Calculated properties

Crystal	Space group	System	Theory	Result
AuInSn	P42/mmc	-	HSE06	density of states within about 0.2 eV of the Fermi energy 0.389 states/eV per atom
Ti6TeSe3	Amm2	-	LDA	density of states within about 0.2 eV of the Fermi energy 0.537 states/eV per atom
MnPdCuGe2	I-4m2	-	HSE03	density of states within about 0.2 eV of the Fermi energy 0.305 states/eV per atom; DOS spin polarization near EF 8.07 %; maximum site-projected spin moment 4.503 Bohr magnetons
Cu3AuZn4	P4/mmm	fixed Pt3AuZn4 cell	LDA	density of states within about 0.2 eV of the Fermi energy 0.260 states/eV per atom
Hf3TiCN3	Pm-3m	fixed Hf3ZrCN3 cell	r2SCAN	density of states within about 0.2 eV of the Fermi energy 0.379 states/eV per atom
Ta8Cd	I4/mmm	-	PBEsol	density of states within about 0.2 eV of the Fermi energy 0.889 states/eV per atom; polycrystalline shear modulus in the Voigt-Reuss-Hill approximation 33.47 GPa; Young's modulus (Voigt–Reuss–Hill average) 94.93 GPa; stiffness matrix element C11 213.4 GPa; stiffness matrix element C12 211.9 GPa; stiffness matrix element C13 154.5 GPa
WTi3Si2Ge2	Pmmm	-	PBEsol	density of states within about 0.2 eV of the Fermi energy 0.572 states/eV per atom; polycrystalline shear modulus in the Voigt-Reuss-Hill approximation 61.76 GPa; Young's modulus (Voigt–Reuss–Hill average) 163.5 GPa; Poisson's ratio (Hill) 0.324; aggregate compressional wave velocity VP 5.657 km/s; polycrystalline transverse sound velocity 2.889 km/s
ordered Hf0.5Zr0.5VGe	I4mm	fixed HfZrNb2Ge2 cell	mBEEF	density of states within about 0.2 eV of the Fermi energy 0.572 states/eV per atom
TaNbCuNi	P4mm	-	HISS+SOC	density of states within about 0.2 eV of the Fermi energy 0.342 states/eV per atom; average vF 4.517 10⁵ m/s
ZrZnSb2	Amm2	-	MS-PBEl	density of states within about 0.2 eV of the Fermi energy 0.569 states/eV per atom
BaCa4Cd	P4/mmm	+3% biaxial strain in the (001) plane, other dimensions held	r²SCAN+D3(BJ)+SOC	density of states within about 0.2 eV of the Fermi energy 1.009 states/eV per atom; elastic strain energy 9.255 meV/atom; average in-plane stress (tensile positive) 1.159 GPa
Sn2S3	C2/m	-	LDA	density of states within about 0.2 eV of the Fermi energy 0.268 states/eV per atom